{"compound": "diffusion of the pair of substitutional Zn and a vacancy on Al sites along the Σ5 (310)[001] symmetric tilt grain boundary in L12 Al3Sc", "method": "GGA-PBEsol", "remark": "not checked against measurements", "defect segregation energy, E_seg, from the Al₃Sc bulk to the boundary (negative for attraction) [eV]": -1.32}